At the r²SCAN+U+rVV10 level, KMnAsCl6 in #149 shows a m_h* (ab plane) of 22 mₑ and a m_h* along c of 41 mₑ.
According to r²SCAN+rVV10, ZnAl2TeSe3 in P1 has a hole effective mass at 10° from [110] of 0.38 mₑ, a hole effective mass at 12° from the normal to the ab plane of 1.5 mₑ and a hole effective mass at 6° from [1−10] of 11 mₑ.
At the r²SCAN+rVV10 level, YI2F in Immm shows a hole effective mass along the b axis of 0.54 mₑ, a hole eff. mass (a direction) of 2.5 mₑ and a m_h* along c of 3.9 mₑ.
According to r2SCAN, Ta2Ni3Se8 in Pbam has a m_h* along c of 1.6 mₑ, a hole eff. mass (a direction) of 1.8 mₑ and a hole effective mass along the b axis of 4.4 mₑ.
At the r²SCAN+rVV10 level, C12H12CoN8 in P21/c shows a m_h* along c of 0.99 mₑ and a hole effective mass along the b axis of 3.0 mₑ.
At the r2SCAN level, Na3CrH7 in #8 shows a hole effective mass at 15° from the normal to the ab plane of 16 mₑ and a hole effective mass at 15° from the a axis of 21 mₑ.
According to r²SCAN+rVV10, C9H14Br4 in #2 has a hole effective mass at 19° from the normal to the ab plane of 4.5 mₑ, a hole effective mass at 20° from the b axis of 19 mₑ and a hole effective mass m_h* at 13° from the (100) normal of 21 mₑ.
At the r2SCAN level, K3MnCrO8 in #160 shows a m_h* (ab plane) of 2.5 mₑ.
According to r2SCAN, SrAg2PuF8 in #47 has a hole effective mass along the b axis of 9.0 mₑ, a m_h* along c of 9.5 mₑ and a hole eff. mass (a direction) of 42 mₑ.
At the r2SCAN level, Na2Hf(PO4)2 in P-3 shows a m_h* (ab plane) of 8.0 mₑ and a m_h* along c of 6.2 mₑ.
According to r2SCAN, Ba2Lu(BO3)2Cl in #11 has a hole effective mass along the b axis of 2.1 mₑ, a hole effective mass at 24° from [10−1] of 3.8 mₑ and a hole effective mass at 7° from [101] of 22 mₑ.
According to r²SCAN+rVV10, C9H3BrOS2 in #2 has a m_h* along [1−10] of 9.6 mₑ and a hole effective mass at 9° from [11−1] of 44 mₑ.
At the r²SCAN+rVV10 level, PbBi6S10 in #166 shows a m_h* (ab plane) of 0.72 mₑ and a m_h* along c of 3.8 mₑ.
According to r²SCAN+rVV10, TlBaSBr in #160 has a m_h* (ab plane) of 1.5 mₑ and a m_h* along c of 0.89 mₑ.
At the r2SCAN level, MgAl4O7 in #15 shows a hole effective mass m_h* at 34° from the (100) normal of 2.6 mₑ, a hole effective mass along the b axis of 6.6 mₑ and a hole mass 34° off the c-axis of 8.0 mₑ.
According to r²SCAN+rVV10, CsPu2Cl7 in #65 has a hole effective mass along the b axis of 44 mₑ.
At the r²SCAN+rVV10 level, CsGeH in #11 shows a hole effective mass at 11° from the a axis of 0.75 mₑ, a hole effective mass along the b axis of 0.85 mₑ and a hole effective mass at 11° from the normal to the ab plane of 3.6 mₑ.
At the r²SCAN+rVV10 level, C18H22NiO14 in P-1 shows a hole eff. mass (a direction) of 19 mₑ.
At the r²SCAN+U level, rhombohedral CeOF shows a m_h* (ab plane) of 16 mₑ.
At the r²SCAN+rVV10 level, Cs2TeS4 in #12 shows a m_h* along c of 0.51 mₑ, a hole effective mass along the b axis of 1.2 mₑ and a hole effective mass perpendicular to the bc plane of 18 mₑ.
At the r2SCAN level, BaDy2O4 in #62 shows a m_h* along c of 2.3 mₑ, a hole effective mass along the b axis of 2.6 mₑ and a hole eff. mass (a direction) of 5.8 mₑ.
At the r2SCAN level, Ta2RuPtSn2 in #122 shows a m_h* (ab plane) of 0.95 mₑ and a m_h* along c of 3.1 mₑ.
According to r²SCAN+U, BaCrF5 in #15 has a hole eff. mass (a direction) of 20 mₑ and a hole effective mass along the b axis of 34 mₑ.
At the r²SCAN+U level, MgNiMnF6 in P-31c shows a m_h* (ab plane) of 10 mₑ and a m_h* along c of 4.3 mₑ.
According to r²SCAN+U, MgCo4(P2O7)4 in #1 has a hole effective mass at 13° from the normal to the ab plane of 2.9 mₑ, a hole effective mass at 13° from the b axis of 8.3 mₑ and a hole effective mass at 14° from the a axis of 29 mₑ.
According to r²SCAN+U, Mg2MnF6 in P42/mnm has a m_h* (ab plane) of 2.5 mₑ.
At the r²SCAN+U+rVV10 level, RbCuMoCl6 in #5 shows a hole effective mass at 21° from [10−1] of 5.5 mₑ and a hole effective mass at 14° from [101] of 24 mₑ.
According to r²SCAN+rVV10, K2LiUSe4 in #10 has a hole effective mass at 3° from the a axis of 2.4 mₑ, a hole effective mass at 3° from the normal to the ab plane of 4.5 mₑ and a hole effective mass along the b axis of 5.1 mₑ.
At the r2SCAN level, PbB5O7F3 in #36 shows a m_h* along c of 1.4 mₑ, a hole effective mass along the b axis of 3.4 mₑ and a hole eff. mass (a direction) of 4.2 mₑ.
According to r²SCAN+rVV10, C6H15N3OP2 in #147 has a m_h* (ab plane) of 24 mₑ.
At the r²SCAN+rVV10 level, Tl3TbAc2Te6 in #12 shows a hole effective mass at 8° from the normal to the ab plane of 0.24 mₑ and an effective mass of holes in the plane normal to that direction of 0.30 mₑ.
According to r2SCAN, MgPtTeO6 in #163 has a m_h* (ab plane) of 3.5 mₑ and a m_h* along c of 3.0 mₑ.